GaSnSbS4, 2D sheet / GLLB-SC / directionally averaged hole effective mass (harmonic mean): 0.435 m₀